Computed values

According to B2GP-PLYP-D3(BJ)//ωB97X-D3(BJ), the gas-phase dissociative ionization e⁻ + SiCpCl2 → SiCpCl + Cl⁺ + 2 e⁻ (remark: not checked against measurements) has a 0 K thermochemical threshold energy of 15.42 eV.
According to PBE0-D3(BJ)//ωB97X-D3(BJ), the gas-phase dissociative ionization e⁻ + SrI2 → SrI + I⁺ + 2 e⁻ (remark: not checked against measurements) has a 0 K thermochemical threshold energy of 13.98 eV.